In3P2As (space group Imm2, orthorhombic) | GW (G0W0 from PBE) | calculated smallest direct gap: 0.810 eV